Calculated properties

Crystal & System & Method & Remark & ¹⁷O C_Q [MHz] \\
\hline
a-InGaZnO4 & O atom (bonded to 3 Ga at 1.78 to 1.92 Å), no defects, quench #3 & HSE06 on r2SCAN geometries & such values missed their lab check; a learned potential made the glass & 5.24 \\